Computed values

Crystal; Functional; Remark; Hf-C distance in the transition state (breaking bond) [Å]; Magnitude of the transition state's imaginary frequency (rigid slab) [cm-1]; Net Bader charge on the adsorbate in the transition state [e]; Zero-point correction to the forward barrier [eV]
the reaction HfCpNCl2* → HfNCl2* + (Cp)* on Hf/N-terminated HfN(100); rev-vdW-DF2; the saddle is mainly another motion than the bond's breaking; 2.41; 48; -1.54; -0.08